HSE06-D3//r2SCAN+rVV10 run on H2S on OCH3-functionalized α-cristobalite SiO2(101) (4.9 OCH3 per nm²), 0.61 intact molecules per nm² (remark: not checked against measurements; distant slab atoms move, so it may depend on the cell's size) finished: E_ads (negative for stable adsorption) = -0.32 eV
ωB97M-V//r2SCAN+rVV10 run on SiCl2 adsorbed on hydroxylated α-Al2O3(0001), with 15.3 bridging OH per nm², coverage 0.73 per nm², intact (remark: not checked against measurements) finished: E_ads (negative for stable adsorption) = -1.57 eV
vdW-DF2 run on thiophene adsorbed on bare Mo(110), 0.89 intact molecules per nm² (remark: the same calculation in r2SCAN+rVV10 missed its lab check; at best metastable, as a reacted form is lower in r2SCAN+rVV10) finished: E_ads (negative for stable adsorption) = -1.23 eV
RPBE-D3//r2SCAN+rVV10 run on aniline adsorbed on aminated monoclinic HfO2(001), with 3.8 bridging NH2 and 3.8 bridging OH per nm², 0.95 intact molecules per nm² (remark: not checked against measurements; the surface is metastable, as it has a lower form) finished: E_ads (negative for stable adsorption) = -0.88 eV
ωB97M-V//r2SCAN+rVV10 run on iPrOH adsorbed on bare Si(100), with buckled dimers (p(2×2)), 0.85 intact molecules per nm² (remark: the same calculation in r2SCAN+rVV10 missed its lab check) finished: E_ads (negative for stable adsorption) = -1.56 eV
rev-vdW-DF2 run on Ru(Me-amd)2(CO)2 adsorbed on Ru(10-15), Me-amd: N,N'-dimethylacetamidinate (remark: this method missed its lab check; some starts fell apart, so it may be short-lived) finished: adsorption energy (negative values indicate binding) = -5.67 eV, formation energy w.r.t. Ru(s) + CH4(g) + NH3(g) + H2O(g) + H2(g) = 7.48 eV
HSE06-D3//r2SCAN+rVV10 run on SiMe3(NHSiMe3) adsorbed on Ge(100)-(2×1), with one Cl on each dimer atom, 0.78 intact molecules per nm² (remark: not checked against measurements) finished: E_ads (negative for stable adsorption) = -0.55 eV
rev-vdW-DF2 run on CH3C(CH3)NC(CH3)O/Cu(111) (remark: this method missed its lab check) finished: adsorption energy (negative values indicate binding) = -0.82 eV, formation energy w.r.t. CH4(g) + NH3(g) + H2O(g) + H2(g) = 4.81 eV